Simulation summary

Task: estimate the HSE06 ΔSCF on r2SCAN+rVV10 geometries result for a surface O atom (bonded to 3 Al, and to Al of the adsorbate; 0.2 Å below the adsorbate-free surface's top heavy atom; one of 3 alike) beside reacted AlMe2(OiPr) (split into C4H10AlO (on Al and O) and CH3 (on Al)) on bare, unpassivated (0001) surface of the α polymorph of Al2O3 (coverage = 0.73/nm2) (remark: its lab check passed, but had no case like this; other products may be lower).
Answer: O 1s core-electron binding energy (CEBE) from the adsorbate-free substrate's vacuum level on a scale anchored to one measured line 536.22 eV and O 1s binding energy shift relative to the substrate peak 0.98 eV

Q: What does PBEsol ΔSCF on r2SCAN+rVV10 geometries give for an O atom (bonded to H and C, and to Zn of the surface; donating an H bond to O) of intact adsorbed EtOH on bare amorphous InGaZnO4 (coverage 0.86 per nm²) (remark: its lab check passed, but had no case like this; one small patch, and a learned potential made the glass)?
A: The O 1s core-electron binding energy (CEBE) from the adsorbate-free substrate's vacuum level on a scale anchored to one measured line is 538.87 eV and the O 1s binding energy shift relative to the substrate peak is 2.78 eV.

Q: What does r2SCAN ΔSCF on r2SCAN+rVV10 geometries give for an O atom (in a molecule with no bond to the surface; bonded to H and S; donating an H bond to O) of intact adsorbed MeSO3H on SiO2(101) (α-cristobalite, single SiOH: 4.9 nm⁻²) (coverage = 0.61/nm2) (remark: its lab check passed, but had no case like this)?
A: The O 1s core-electron binding energy (CEBE) from the adsorbate-free substrate's vacuum level on a scale anchored to one measured line is 539.18 eV, the O 1s binding energy shift relative to the substrate peak is 1.21 eV, the O 1s core-level shift excluding final-state screening, relative to the same line of the substrate is 0.91 eV and the final-state (screening) contribution to the O 1s binding energy shift from the substrate line is 0.30 eV.

Q: What does PBEsol ΔSCF on r2SCAN+rVV10 geometries give for a surface O atom (bonded to 2 Hf, and to W of the adsorbate; level with the adsorbate-free surface's top heavy atom) beside intact adsorbed WF6 on bare m-HfO2(-111) surface (coverage = 0.76/nm2) (remark: its lab check passed, but had no case like this; at best metastable, as a reacted form is lower)?
A: The O 1s core-electron binding energy (CEBE) from the adsorbate-free substrate's vacuum level on a scale anchored to one measured line is 536.78 eV and the O 1s binding energy shift relative to the substrate peak is 1.13 eV.

Q: What does PBEsol ΔSCF on r2SCAN+rVV10 geometries give for an O atom (bonded to H and C, and to Mo of the surface) of intact adsorbed HCOOH on clean Mo(110) surface (coverage = 0.89/nm2)?
A: The binding energy Eb of the oxygen 1s level with respect to the Fermi energy after calibration to one experimental line is 533.25 eV.

Q: What does LAK ΔSCF on r2SCAN geometries give for an O atom (bonded to 4 Hf at 2.09 to 2.24 Å; 4.1 Å into the monoclinic HfO2(001) from the electrode's outer plane) in a stack of monoclinic HfO2(001) between TiN(111) electrodes (remark: atoms' shifts narrowly missed their lab check; one small model of the interface; the oxide's binding energies are probably too high)?
A: The binding energy of the oxygen 1s core level from the Fermi energy, calibrated using one experimental line is 531.78 eV.

Task: estimate the PBEsol ΔSCF on r2SCAN+rVV10 geometries result for a surface O atom (bonded to 3 Ti; 3.4 Å below the surface's top heavy atom; one of 6 alike) of fluorinated anatase TiO2(101), with 5.2 terminal F and 5.2 bridging F per nm² (remark: its lab check passed, but had no case like this).
Answer: vacuum-referenced O 1s core-level binding energy calibrated against one experimental peak 537.24 eV and O 1s binding energy shift relative to the substrate peak -0.02 eV

Q: What does RPBE ΔSCF on r2SCAN+rVV10 geometries give for an O atom (bonded to H and C, and to Ti of the surface) of intact adsorbed CF3COOH on bare TiN(100) (coverage 0.86 per nm²) (remark: its lab check passed, but had no case like this; at best metastable, as a reacted form is lower)?
A: The binding energy Eb of the oxygen 1s level with respect to the Fermi energy after calibration to one experimental line is 533.55 eV.

Task: estimate the RPBE ΔSCF on r2SCAN+rVV10 geometries result for an O atom (in O2; bonded to O, and to Ir of the surface) of reacted O3 (split into O2 (on Ir) and O (on Ir)) on Ir(111) slab with a p(2×2) array of O adatoms in threefold fcc positions (¼ monolayer) (coverage = 0.98/nm2) (remark: other products may be lower).
Answer: binding energy Eb of the oxygen 1s level with respect to the Fermi energy after calibration to one experimental line 530.72 eV

Task: estimate the PBEsol ΔSCF on r2SCAN+rVV10 geometries result for a surface O atom (bonded to 3 Sn; 2.0 Å below the surface's top heavy atom; one of 12 alike) of fluorinated (110) face of rutile-phase SnO2 carrying 4.7 terminal and 4.7 bridging fluorine atoms per square nanometer (remark: its lab check passed, but had no case like this).
Answer: vacuum-referenced O 1s core-level binding energy calibrated against one experimental peak 538.60 eV and O 1s binding energy shift relative to the substrate peak 0.08 eV

Q: What does r2SCAN ΔSCF on r2SCAN+rVV10 geometries give for an O atom (bonded to C) of gaseous acetaldehyde (MeCHO) (in the isolated-molecule limit)?
A: The vacuum-referenced O 1s core-level binding energy calibrated against one experimental peak is 538.45 eV, the EB(O 1s) − EB(O 1s of O bonded to 2 H in gas-phase H2O) is -1.45 eV, the O 1s CLS in the initial-state approximation, relative to O bonded to 2 H in an isolated H2O molecule is -0.06 eV and the screening contribution to the O 1s binding energy shift with respect to O bound to 2 H atoms in gaseous H2O is -1.39 eV.

Q: What does RPBE ΔSCF on r2SCAN+rVV10 geometries give for an O atom (bonded to N) of gaseous nitrosyl fluoride (FNO) (in the isolated-molecule limit)?
A: The vacuum-referenced O 1s core-level binding energy calibrated against one experimental peak is 543.51 eV and the EB(O 1s) − EB(O 1s of O bonded to 2 H in gas-phase H2O) is 3.62 eV.